Simulation summary

formula	theory	result	measured
cubic Ag2MoO4 (110)/cubic BP (110) interface	r²SCAN+rVV10	work of interfacial separation 1.61 J/m2; closest atomic contact across the interface 1.43 Å; interfacial dipole shift 0.146 eV	-
Al0.375Ga0.625As0.8125P0.1875/Hg0.125Zn0.125Mg0.75S0.6875Se0.3125 interface, coherently strained to (110)-oriented GaAs	HSE06 + SOC	hole barrier from Al0.375Ga0.625As0.8125P0.1875 into Hg0.125Zn0.125Mg0.75S0.6875Se0.3125 1.65 eV; theoretical bandgap of Al0.375Ga0.625As0.8125P0.1875 1.93 eV; theoretical bandgap of Hg0.125Zn0.125Mg0.75S0.6875Se0.3125 2.99 eV	-
alpha-ZnMoO4	r2SCAN	enthalpy of formation -2.0 eV/atom	formation enthalpy = -1139.7 kJ/mol
Pbcn CaNb2O6(100) on P63mc ZnO(11-20)	r²SCAN+rVV10	work of interfacial separation 1.45 J/m2; closest atomic contact across the interface 2.03 Å; interfacial dipole shift -3.72 eV	-